Computed values

## CGe (R3̄m, #166)
PBE+D3 results
me*: 0.30 m_0

## ZrO2 (P42/nmc), +1% uniaxial strain along [110]
GGA-PBEsol results
me*: 0.75 m_0

## HgMgS₂ (P4̄m2, #115), (001) in-plane biaxial strain of -1%
PBE+D3 results
me*: 0.16 m_0

## AlN, (0001) in-plane biaxial strain of -1%
GGA-PBEsol results
me*: 0.30 m_0

## ClNa, 6 GPa
SCAN results
me*: 0.39 m_0

## HgNa₂O₂ (I4/mmm, #139)
GGA-PBEsol results
me*: 0.65 m_0

## LaLuO₃ (P6̄m2, #187)
GGA-PBEsol results
me*: 0.50 m_0

## AlB₂N₂P (I4̄m2, #119)
WC results
me*: 0.34 m_0

## Al₃As₂P (P3m1, #156)
r²SCAN results
me*: 0.32 m_0

## ScAlN2 (P-4m2)
LDA results
me*: 0.60 m_0

## AsCa₆I₃P₂ (C2/m, #12)
TASK results
remark: doubtful
me*: 0.46 m_0

## KH (Fm-3m)
PBEsol+D3 results
me*: 0.47 m_0

## As₂Ca₆I₃P (C2/m, #12)
GGA-PBEsol results
remark: doubtful
me*: 0.42 m_0

## BeHgS2 (P-4m2)
LDA results
me*: 0.16 m_0

## Ge2STe (R3m)
mBJ results
me*: 0.29 m_0

## B₂NP (I4̄2d, #122), (110) in-plane biaxial strain of +1%
rVV10 results
me*: 0.36 m_0